First-principles data

- cubic BN, nearest-neighbor Si<sub>B</sub>–V<sub>B</sub> pair, at the lowest point of the migration energy curve: hybrid DFT (HSE06) (remark: not checked against measurements) relaxation volume (charge -2, Fermi level at the valence band top) 9.1 Å³, relaxation volume (charge -2, Fermi level at the conduction band bottom) 8.0 Å³
- CaF2 (Fm-3m), O on F's site next to interstitial H, in its lowest form at each charge: hybrid DFT (HSE06) (remark: not checked against measurements) relaxation volume (charge 0) 4.3 Å³, slope of the formation energy with tensile biaxial strain in the (001) plane (charge 0) -33 meV/%, slope of the formation energy with tensile strain under uniaxial stress along [110] (charge 0, minimum over orientations) -20 meV/%, slope of the formation energy with tensile strain under uniaxial stress along [110] (charge 0, maximum over orientations) 3 meV/%
- wurtzite AlN (P6<sub>3</sub>mc, no. 186), Be<sub>Al</sub> defect, lowest-energy structure taken separately for each charge: DD-r²SCAN (remark: not checked against measurements) relaxation volume (charge 0) -1.7 Å³, slope of the formation energy with tensile biaxial strain in the (001) plane (charge 0) 68 meV/%, slope of the formation energy with tensile strain under uniaxial stress along [100] (charge 0) 24 meV/%
- 4H-SiC, Pt<sub>Si</sub> defect, lowest-energy structure taken separately for each charge: hybrid DFT (HSE06) (remark: not checked against measurements) relaxation volume (charge -1, Fermi level at the valence band top) 7.7 Å³, relaxation volume (charge -1, Fermi level at the conduction band bottom) 7.3 Å³, slope of the formation energy with tensile biaxial strain in the (001) plane (charge -1, Fermi level at the valence band top) -160 meV/%, slope of the formation energy with tensile strain under uniaxial stress along [100] (charge -1, Fermi level at the valence band top) -63 meV/%
- Ru1 Si1 (Pm-3m, no. 221), Cu<sub>Ru</sub> defect: DFT (r2SCAN) relaxation volume (216-site supercell) -0.2 Å³, distance from the defect atom to the nearest Si atom 2.50 Å, Bader charge of the Cu defect atom -0.03 e
- CsCl-type RuAl, Co<sub>Al</sub> defect: DFT (r2SCAN) (remark: not checked against measurements) relaxation volume -1.1 Å³, local moment on the solute 2.2 μB, change in the total moment from the defect 4.2 μB, slope of the formation energy with tensile biaxial strain in the (001) plane 16 meV/%, slope of the formation energy with tensile strain under uniaxial stress along [100] 5 meV/%
- face-centered cubic Rh, C<sub>i</sub> defect, at the lowest point of the migration energy curve: RPBE (remark: the same calculation in PBEsol missed its lab check) relaxation volume 8.2 Å³
- monoclinic ZrO<sub>2</sub> (P2<sub>1</sub>/c, no. 14), nearest-neighbor N<sub>O</sub>–V<sub>O</sub> pair, lowest-energy structure taken separately for each charge: DD-r²SCAN (remark: not checked against measurements) relaxation volume (charge +1, Fermi level at the valence band top) 1.0 Å³, relaxation volume (charge +1, Fermi level at the conduction band bottom) 1.3 Å³, slope of the formation energy with tensile biaxial strain in the (001) plane (charge +1, Fermi level at the valence band top) 26 meV/%, slope of the formation energy with tensile strain under uniaxial stress along [100] (charge +1, Fermi level at the valence band top) 11 meV/%
- alpha-Al<sub>2</sub>O<sub>3</sub>, Al<sub>i</sub> defect, lowest-energy structure taken separately for each charge: hybrid DFT (HSE06) (remark: not checked against measurements) relaxation volume (charge +3, Fermi level at the valence band top) 13.0 Å³, relaxation volume (charge +3, Fermi level at the conduction band bottom) 37.7 Å³, slope of the formation energy with tensile biaxial strain in the (001) plane (charge +3, Fermi level at the valence band top) 135 meV/%, slope of the formation energy with tensile strain under uniaxial stress along [100] (charge +3, Fermi level at the valence band top) 47 meV/%
- MgO (Fm-3m), interstitial H, in the lowest form on its migration path: DFT-PBEsol (remark: not checked against measurements) relaxation volume (charge -1, Fermi level at the valence band top) 11.3 Å³, relaxation volume (charge -1, Fermi level at the conduction band bottom) 1.5 Å³
- Ga1 In1 O4 Zn1 (P2/m, no. 10), nearest-neighbor Hf<sub>In</sub>–O<sub>i</sub> pair, no cation disorder, lowest-energy defect geometry at each charge: hybrid DFT (HSE06) (remark: not checked against measurements) relaxation volume (charge +2, Fermi level at the valence band top) 15.9 Å³, relaxation volume (charge +2, Fermi level at the conduction band bottom) 23.3 Å³
- diamond (C), Ge<sub>i</sub> defect, at the lowest point of the migration energy curve: DFT (r2SCAN) (remark: this method missed its lab check) relaxation volume (charge 0) 21.6 Å³